| formula | method | remark | activation energy relative to the separately adsorbed reactants [eV] |
|---|---|---|---|
| *CNC(CH3)NC + *O → *CNC(CH2)NC + *OH on Ru(0001) | RPBE//rev-vdW-DF2 | - | 1.85 |
| reaction CH<sub>3</sub>OH* + F* → CH<sub>3</sub>O* + HF* on the Mo(321) surface | r²SCAN+rVV10//rev-vdW-DF2 | the same calculation in rev-vdW-DF2 missed its lab check | 0.82 |